First-principles data

compound  symmetry  functional  result
Cs(NH3)2Te  C2/c  r2SCAN+rVV10  absorption of a small sphere in water (400 to 700 nm) 1.8 μm²/μm³; absorption of a small sphere in water (700 to 1350 nm) 15 μm²/μm³
C10H20O2  P21, no. 4  r2SCAN+rVV10 shifted to the HSE06 gap  onset of direct absorption at 1 per μm 7.43 eV; theoretical onset above band gap 0.22 eV; onset of direct absorption at 10 per μm 8.42 eV; direct absorption at 589 nm 0.00 per μm; efficiency of an ideal solar cell 0.5 μm thick by direct absorption 0.0 %
Sn2Pd2NbSc  Pmn21, no. 31  r2SCAN with spin–orbit coupling  valence spin splitting 0.00 meV; valence spin splitting coefficient α 0.06 eV Å; conduction spin splitting 9 meV; conduction spin splitting coefficient α 0.22 eV Å
Al4AgLa5  P4/mmm, no. 123  DFT-r2SCAN  absorption of a small sphere in water (400 to 700 nm) 15 μm²/μm³; absorption of a small sphere in water (700 to 1350 nm) 3.5 μm²/μm³